Computed values

Compound; System; Theory; Remark; Result
a Mo vacancy near the interface of amorphous SiO2 on monolayer MoS2; 3.1 Å into the monolayer MoS2 from interface 1, at a site bonded to 6 S; HSE06+D3(BJ); "one site in one model; one charge is only metastable; includes a wider rearrangement of the stack; the carrier is trapped on other atoms nearby; not converged with the cell's size; a broken-symmetry spin state; this method missed its lab check"; "Et − EV (-2/-3, ML MoS₂) 2.45 eV; ε(-2/-3) below the CBM of monolayer MoS₂ -0.33 eV; (-2/-3) charge transition level above the VBM of amorphous SiO₂ 5.14 eV; trap level (-2/-3) below EC of a-SiO₂ 2.33 eV"
V_O–H pair near the amorphous HfO₂/1L MoS₂ heterointerface; depth in a-HfO₂ = 1.1 Å, relative to interface 1; HISS; "one site in one model; one charge is only metastable; includes a wider rearrangement of the stack; its depth differs with its charge; the same calculation in HSE06 missed its lab check"; "Et − EV (+1/-2, ML MoS₂) 2.44 eV; Et − EV (-1/-2, ML MoS₂) 2.49 eV"